First-principles data

At the DD-RSH-CAM level, Ba on Al's site in Al7BN8 (space group Cm) (an ordered alloy, on the 4b site with 4 N neighbours at a mean 1.90 Å) shows a distance from the Ba atom to its nearest neighbour, N (charge -1) of 2.37 Å and a displacement of the Ba atom from the lattice site (charge -1) of 0.14 Å.